Computed values

formula & symmetry & case & method & remark & result \\
\hline
β-Si$_3$N$_4$(0001) with 6.0 NH$_2$/nm² and 6.0 NH/nm² & - & band of the antisymmetric C-H stretch of CH3 bonded to N (the lower in wavenumber of 2 such; 2 modes per cell) at the reacting site after the step N-H* + Mo(NtBu)2(NMe2)2 → N-Mo(NtBu)2(NMe2)* + HNMe2, 1.5 nm² cell & PBEsol & the product may have lower forms & mean internuclear distance r of the bonds taking part in the stretch 1.111 angstrom \\
CF$_4$(a) → CF$_3$(a) + F(a) on the Rh(100) facet & - & - & harmonic transition-state theory on r2SCAN+rVV10//rev-vdW-DF2 & the same calculation in rev-vdW-DF2 missed its lab check on barriers; the program warned about an electronic state & 200 °C forward rate constant, log10(k/s⁻¹) -4.3; 300 °C forward rate constant, log10(k/s⁻¹) -1.2; 400 °C forward rate constant, log10(k/s⁻¹) 1.0; common logarithm of the rate constant of the back reaction in s⁻¹ per site, at 300 °C and unit coverages -6.9; log10 of the reactive sticking coefficient at 300 °C -14.0 \\
a-InGaZnO$_4$ terminated by OH at an areal density of 6.9 nm⁻² & - & band of the bend of OH bonded to Ga (the lower in wavenumber of 2 such; one mode per cell) at the reacting site before the step O-H* + MoO2Cl2 → O-MoO2Cl* + HCl, 1.2 nm² cell & rev-vdW-DF2 & such values missed their lab check in r2SCAN+rVV10; one small patch, and a learned potential made the glass & harmonic frequency ω 824 1/cm \\
amorphous Al2O3 with 7.2 OH per nm² & - & reaction O-H* + AlMe3 → O-AlMe2* + CH4 (first ligand exchange), 1.11 nm² cell & RPBE//r2SCAN+rVV10 & r2SCAN+rVV10 missed its lab check on barriers; one patch of a glass that a learned potential made & activation barrier relative to the adsorbed state 0.39 eV; E$_{TS}$ − E(separated reactants) -0.35 eV; reverse activation energy from the adsorbed products 1.82 eV \\
the gas-phase ion-pair formation e⁻ + Cr(CO)5(CNMe) → Cr(CO)4(CNMe)⁻ + CO⁺ + e⁻ & - & CNMe: methyl isocyanide & B2GP-PLYP-D3(BJ)//ωB97X-D3(BJ) & not checked against measurements; spin-contaminated & minimum energy thermochemically required for the reaction at 0 K 15.05 eV \\
amorphous In-Ga-Zn oxide (In:Ga:Zn = 1:3:6) & - & O atom (bonded to 4 Zn; 3.50 Å from the defect) at an O vacancy (charge +2; the missing O was bonded to 1 Ga and 2 Zn; nearest metals Zn at 1.8 Å, Ga at 2.4 Å, Zn at 2.5 Å, Zn at 2.7 Å and Ga at 2.8 Å) & LAK on r2SCAN geometries & such values missed their lab check; a learned potential made the glass; includes a lasting rearrangement of the glass & C_Q(¹⁷O) -2.59 MHz \\
amorphous In-Ga-Zn-O (In:Ga:Zn = 5:1:6) & - & O atom (bonded to 1 In, 1 Ga and 2 Zn; 3.16 Å from the defect) at an O vacancy holding one H (charge -1; as H on metal; the missing O was bonded to 1 In, 1 Ga and 2 Zn; nearest metals Ga at 1.5 Å, Zn at 1.9 Å, In at 2.0 Å, Zn at 2.7 Å and Zn at 2.8 Å) & r²SCAN & not checked against measurements; a learned potential made the glass; it may ionize in a larger cell; metals trap two of the electrons, and in HSE06 such forms are almost never as stable as charge +1; without the cell's charged background, about 0.2 eV higher per unit of positive charge; with the core hole its sign may differ & initial-state O 1s binding energy relative to the average for oxygen in the defect-free film -0.33 eV; initial-state ΔBE(O 1s) vs. the same atom without the defect -0.34 eV \\
gaseous CHFCl & - & name: chlorofluoromethyl radical & G0W0@ωB97X-D3(BJ)//ωB97X-D3(BJ) & not checked against measurements & ionisation energy of occupied level 7, counted from the highest, degenerate levels grouped 17.6 eV; ionisation energy of occupied level 8, counted from the highest, degenerate levels grouped 17.7 eV; ionisation energy of occupied level 9, counted from the highest, degenerate levels grouped 18.8 eV; ionisation energy of occupied level 10, counted from the highest, degenerate levels grouped 21.9 eV; ionisation energy of occupied level 11, counted from the highest, degenerate levels grouped 22.5 eV; ionisation energy of occupied level 12, counted from the highest, degenerate levels grouped 27.3 eV \\
an O vacancy near the interface of amorphous La2O3 on amorphous HfO2 & - & 0.4 Å into the amorphous HfO2 from interface 2, at a site bonded to 3 Hf + 1 La, Fermi level at the VBM of amorphous La2O3, against O2 molecules & HSE06 & one site in one model; not converged with the cell's size; not checked against measurements & E$_{form}$(q = +1) 2.89 eV; E$_{form}$(q = -2) 14.84 eV \\
O vacancy with 2 H added, near the interface between amorphous HfO$_2$ and the amorphous SiO$_2$ beneath it (model 2) & - & 1.0 Å into the amorphous HfO2 from interface 1 & HISS & one site in one model; a lower structure may be missing; the passivant doesn't stay bonded at the defect; a nearby site is lower; a lower state of another sort isn't counted; not checked against measurements & total binding energy with respect to 2 isolated H atoms (positive = stable), Fermi level at the a-HfO$_2$ valence band edge 11.60 eV; −ΔE for the capture of 2 free H atoms, E$_F$ at midgap of a-HfO$_2$ 5.24 eV \\
aqueous cleavage of the Si-H bond of Si(OSiH3)2(SiH3)-H (a cluster model of silicon's native oxide) by F⁻ with NH4⁺ & - & 3 further explicit waters, etchant at 1 mol/L, its parts already together, associative path & B3LYP-D4/C-PCM & this method missed its lab check & Gibbs free energy increase at 25 °C between the two points that define the ωB97M-V barrier 82.0 kJ mol⁻¹ \\
α-quartz SiO$_2$ & - & Sc$_{\mathrm{Si}}$ defect, with the pure elements as reservoirs & HSE06 & a hybrid suits this metal reservoir poorly; not checked against measurements & charge-state +1 formation energy (E$_F$ at the VB maximum) 1.50 eV \\
bare C54-TiSi2(001) & - & surface Ti atom (bonded to 8 Si, and to N of the adsorbate; 0.2 Å above the adsorbate-free surface's top heavy atom; one of 2 alike) beside intact adsorbed ZrCp(NMe2)3, coverage 0.64 per nm² & r2SCAN ΔSCF on r2SCAN+rVV10 geometries & its lab check passed, but had no case like this; the thin slab distorts; the surface is metastable, as it has a lower form; its calibration, in a metal, may not carry over; at best metastable, as a reacted form is lower & Ti 2p3/2 core-level binding energy relative to E$_F$ (calibrated against one experimental peak) 454.14 eV \\
ZrS$_2$ & P$\bar{3}$m1, no. 164 & 1T polytype, in shear on (0001) along [2-1-10], other stresses relaxed & rev-vdW-DF2 & not checked against measurements; the indices depend on the axes' setting, which may be turned 180° about c from the usual one & engineering shear strain γ$_m$ corresponding to the stress maximum 8.8 % \\
reconstructed hydroxylated tetragonal SrTiO$_3$(001), SrO-terminated, with OH bridging two Sr and lattice OH, after replacing 6.6 OH per nm² by F & - & 1.21 nm² cell & r2SCAN+rVV10 & - & shift of the vacuum level from the unmodified surface, relative to the potential deep in the slab 1.51 eV \\
(01$\bar{1}$2)-oriented InF$_3$ surface & - & ligand transfer F* + Zn(CH3)2 → CH3* + ZnF(CH3), which hands CH3 to a top In atom (originally bonded to 6 F), 1.17 nm² cell & HSE06-D3(BJ)//r2SCAN+rVV10 & r2SCAN+rVV10 missed its lab check on barriers; a barrierless path may exist; a lower path may exist; the product has a lower form; the saddle may be that of another motion & highest overall barrier between any state and a later state, with the desorption step counted 2.06 eV \\
metathesis reaction WH$_3$Cl$_2$ + AlH$_3$ → WH$_4$Cl + AlH$_2$Cl in the gas phase & - & - & transition-state theory with Eckart tunneling on CCSD(T)//ωB97X-D3(BJ) & not checked against measurements; in ωB97M-V at 300 °C it's limited by collisions, so only an upper bound; one step's saddle wasn't found in DFT; part of the path wasn't followed, so the barrier may be higher; overstated, as the saddle lies below the reactants; the pair may be trapped as a complex; strong spin-orbit coupling is left out; its basis overbinds saddles with such heavy atoms, so the barrier is probably too low & log10 k$_{HPL}$ at 100 °C (k in cm³/molecule/s) -9.4; log10 k$_{HPL}$ at 200 °C (k in cm³/molecule/s) -9.3; log10 k$_{HPL}$ at 300 °C (k in cm³/molecule/s) -9.3; log10 k$_{HPL}$ at 400 °C (k in cm³/molecule/s) -9.3 \\
amorphous In-Ga-Zn oxide (In:Ga:Zn = 2:3:1) & - & Ga atom (bonded to 4 O and 1 H; to 4 O without the defect; 1.97 Å from the defect) at interstitial H (charge -1; as H on metal; nearest metals Ga at 1.9 Å, Ga at 2.0 Å, In at 2.0 Å, Zn at 2.6 Å and In at 3.3 Å) & HSE06 on r2SCAN geometries & such values missed their lab check; a learned potential made the glass; usually not the lowest form at this charge & ⁷¹Ga C_Q 25.2 MHz \\
Ge(100)-(2×1):H with one H per dimer atom & - & etch step (*Ge)2(*GeH)Ge• + CH2F2(g) → (*Ge)2(*GeH)GeF + CH2F(g) (the dangling bond taking F from CH2F2), 1.28 nm² cell & HSE06-D3(BJ)//r2SCAN+rVV10 & its k-points omit Γ, so the gap may be too wide & calculated band gap of the thin slab before the reaction step, including surface states 1.09 eV; energy of the highest occupied state of the initial slab, referenced to vacuum -5.11 eV; slab LUMO energy vs. vacuum before the reaction step -4.02 eV; calculated E$_{gap}$ (thin slab, incl. surface states, TS) 0.92 eV; calculated thin-slab E$_{gap}$ incl. surface states after reaction and desorption of any volatile product 1.75 eV; highest occupied energy level of the slab relative to vacuum after the reaction step and removal of any gaseous product -5.41 eV \\
zinc-blende GaP & F$\bar{4}$3m, no. 216 & As$_{\mathrm{Ga}}$ defect, net spin 0 μB at charge +2 and 1 μB at charge +1 & DD-r2SCAN & the same atoms are lower as another defect & offset ΔQ of the potential energy curve minima for charge states +2 and +1 1.45 amu^½ Å; peak atomic displacement for the +2/+1 charge-state pair 0.10 angstrom \\
amorphous In-Zn oxide (In:Zn = 2:1) & - & 11 non-hydroxyl O atoms (those within 4 Å of the defect) at interstitial H (charge +1; as a hydroxyl; nearest metals Zn at 2.5 Å, In at 2.6 Å, In at 2.6 Å, Zn at 2.7 Å and In at 2.8 Å) & r²SCAN & not checked against measurements; a learned potential made the glass; without the cell's charged background, about 0.2 eV higher per unit of positive charge & average initial-state O 1s BE shift vs. the same atoms in the defect-free cell 0.10 eV \\
CHCHCHCHCHO* + O* -> CHCHCHCHCO* + OH* on Pt (111) & - & - & harmonic transition-state theory on rev-vdW-DF2 & this method missed its lab check on barriers & lg(k$_f$/s⁻¹) at 200 °C, site-normalised, unit coverages 1.6; lg(k$_f$/s⁻¹) at 300 °C, site-normalised, unit coverages 3.6; lg(k$_f$/s⁻¹) at 400 °C, site-normalised, unit coverages 5.0; common logarithm of the rate constant of the back reaction in s⁻¹ per site, at 300 °C and unit coverages -0.6 \\
bare Pd(111) & - & Si atom (in SiH; bonded to H, and to 3 Pd of the surface) of reacted SiH4 (split into SiH (on Pd) and 3 × H (on Pd)), coverage 0.95 per nm² & r2SCAN ΔSCF on r2SCAN+rVV10 geometries & not checked against measurements; other products may be lower & shift in Si 2p3/2 core ionisation energy (binding energy plus adsorbate-free surface work function) relative to silicon attached to 4 H in SiH$_4$ gas -2.37 eV; initial-state Si 2p3/2 binding energy shift (vs. Si bound to 4 H in gaseous SiH$_4$, work function of the adsorbate-free surface added) 1.71 eV; final-state (FS) term of the Si 2p3/2 CLS (ref. Si bound to 4 H in SiH$_4$ gas, adsorbate-free surface WF added) -4.08 eV \\
interstitial oxygen near the interface between amorphous HfO$_2$ and the underlying amorphous InGaZn$_4$O$_7$ & - & 5.1 Å into the amorphous InGaZn4O7 from interface 2, bonded to 2 Ga + 2 Zn at charge 0, bonded to 2 Ga + 2 Zn at charge -2 & HISS & one site in one model; the defect moves or rebonds away from this site; the same calculation in HSE06 missed its lab check & effective Hubbard correlation energy U of the defect at charge -1 -0.78 eV \\